Simulation summary

compound; system; functional; remark; valence band maximum below the vacuum level [eV]
GeSb2Te4; freestanding sheet, uniaxially strained in-plane by +1%, normal to a shortest lattice vector, remaining dimensions unchanged; rSCAN; doubtful; 4.8
BrO3; freestanding sheet; r²SCAN+D3(BJ); -; 8.5
CrMoO6; freestanding sheet; HSEsol; doubtful: the run may have ended in a false, metastable or unconverged electronic or spin state; 9.8
GeSSb2Te3; freestanding sheet, uniaxial strain of -3% in the sheet plane, transverse to the shortest primitive vector; r2SCAN; doubtful; 4.9
GaS2Tl; freestanding sheet; HSE06@PBE; doubtful; 7.1
MoTe2; freestanding sheet, in-plane strain: +2.4%, biaxial; PBE; -; 5.0
W2Se3Te; sheet, +3% uniaxial strain in its plane, at right angles to a shortest lattice vector; PBEsol; doubtful; 5.3
ordered Cd0.5Hg0.5I2; freestanding sheet; SCAN; -; 6.6
BiSb3Se2Te4; sheet, +1% uniaxial strain along a shortest lattice vector; HSE06@PBE; -; 5.2
GeSb2SeTe3; freestanding sheet; PBE0@PBE; doubtful; 6.1
Cd2AsI; sheet, on the lattice of Cd2AsBr; rSCAN; -; 4.3
SSeSn; freestanding sheet, in-plane strain: -0.8%, biaxial; HSE06; doubtful; 6.7